First-principles data

crystal  symmetry  method  remark  ΔE_mix vs. C2/m InAlS3 and C2/m InAlTe3 [meV atom⁻¹]
monoclinic Al2In2S3Te3  Cm, No. 8  HSE06+D3(BJ)  doubtful: the cell and its end members may not have kept one structure  34.07
monoclinic AlInS2Te  Cm, No. 8  rVV10  doubtful: the cell and its end members may not have kept one structure  55.62